Calculated properties

the study of a defect (r2SCAN+rVV10, against HSE06's band edges) predicts that interstitial S in In2AlSb3 in I-4m2 has a mid-gap defect formation energy in the most favourable chemical-potential limit of 2.06 eV and an interstitial E$_f$ at E$_F$ = E$_g$/2 (elemental chemical potential) of 0.28 eV.
the study of a defect (r2SCAN, against HSE06's band edges) predicts that a substitutional Y impurity at the Ti site (YTi) in Pb$_3$ZrTi$_2$O$_9$ in Pmm2, orthorhombic has a mid-gap defect formation energy in the most favourable chemical-potential limit of 0.33 eV.
the study of a defect (r2SCAN, against HSE06's band edges) predicts that a substitutional Pd impurity at the Si site (PdSi) in 2H-carborundum has a mid-gap defect formation energy in the most favourable chemical-potential limit of 5.77 eV.
the study of a defect (r2SCAN+rVV10, against HSE06's band edges) predicts that a substitutional As impurity at the Te site (AsTe) in wurtzite cadmium(II) telluride in P6$_3$mc, hexagonal has a mid-gap defect formation energy in the most favourable chemical-potential limit of 0.42 eV.
the study of a defect (r2SCAN, against HSE06's band edges, with one trapped carrier's self-interaction removed) gives a substitutional La impurity at the Hf site (LaHf) in Ag$_2$HfTeO$_6$ in R3, rhombohedral a mid-gap defect formation energy in the most favourable chemical-potential limit of 1.52 eV.
the study of a defect (r2SCAN, against HSE06's band edges, with one trapped carrier's self-interaction removed) predicts that a substitutional Ti impurity at the Sc site (TiSc) in YSc$_3$O$_6$ in P2$_1$/m, monoclinic has a mid-gap defect formation energy in the most favourable chemical-potential limit of -1.22 eV.
the study of a defect (r2SCAN, against HSE06's band edges) predicts that the Fe interstitial ($\mathrm{Fe_{i}}$) in LaBiO$_3$ in R3c, rhombohedral has a mid-gap defect formation energy in the most favourable chemical-potential limit of 2.92 eV and an interstitial E$_f$ at E$_F$ = E$_g$/2 (elemental chemical potential) of 1.66 eV.
the study of a defect (r2SCAN, against HSE06's band edges, with one trapped carrier's self-interaction removed) predicts that a substitutional Ge impurity at the vanadium site ($\mathrm{Ge_{V}}$) in scheelite-type scandium orthovanadate has a mid-gap defect formation energy in the most favourable chemical-potential limit of 0.58 eV.
the study of a defect (r2SCAN+rVV10, against HSE06's band edges) predicts that the Mn interstitial ($\mathrm{Mn_{i}}$) in ruthenium(VIII) oxide in P$\bar{4}$3n, cubic has a mid-gap defect formation energy in the most favourable chemical-potential limit of 2.53 eV and an interstitial E$_f$ at E$_F$ = E$_g$/2 (elemental chemical potential) of -3.70 eV.
the study of a defect (r2SCAN, against HSE06's band edges) gives a substitutional Cr impurity at the Al site (CrAl) in GaAl$_3$P$_4$ in P$\bar{4}$3m, cubic a mid-gap defect formation energy in the most favourable chemical-potential limit of 1.64 eV.
the study of a defect (r2SCAN+rVV10, against HSE06's band edges, with one trapped carrier's self-interaction removed) predicts that a substitutional Bi impurity at the Te site (BiTe) in Cd$_7$ZnTe$_8$ in F$\bar{4}$3m, cubic has a mid-gap defect formation energy in the most favourable chemical-potential limit of 0.89 eV and an E$_{form}$ (lowest-energy defect site, midgap E$_F$, growth conditions favouring the defect) of 0.89 eV.
the study of a defect (r2SCAN, against HSE06's band edges) gives the Li interstitial ($\mathrm{Li_{i}}$) in kesterite Cu$_2$ZnGeTe$_4$ a mid-gap defect formation energy in the most favourable chemical-potential limit of 0.74 eV and an interstitial E$_f$ at E$_F$ = E$_g$/2 (elemental chemical potential) of -0.99 eV.
the study of a defect (r2SCAN+rVV10, against HSE06's band edges) predicts that a substitutional In impurity at the Ge site (InGe) in Ag$_2$HgGeTe$_2$S$_2$ in C2, monoclinic has a mid-gap defect formation energy in the most favourable chemical-potential limit of 0.60 eV.
the study of a defect (r2SCAN, against HSE06's band edges) predicts that a substitutional Ge impurity at the Se site (GeSe) in Cu$_2$InAlSeS$_3$ in P1, triclinic has a mid-gap defect formation energy in the most favourable chemical-potential limit of 2.04 eV and an E$_{form}$ (lowest-energy defect site, midgap E$_F$, growth conditions favouring the defect) of 2.04 eV.
the study of a defect (r2SCAN, against HSE06's band edges) gives interstitial H in Ba5Sc6O14 in Cmc21 a mid-gap defect formation energy in the most favourable chemical-potential limit of 0.52 eV.
the study of a defect (r2SCAN, against HSE06's band edges) gives the Au interstitial ($\mathrm{Au_{i}}$) in Lu$_2$TiO$_5$ in Cmcm, orthorhombic a mid-gap defect formation energy in the most favourable chemical-potential limit of 1.84 eV and an interstitial incorporation energy of gold from its elemental phase, with the Fermi level at the centre of the band gap of 1.84 eV.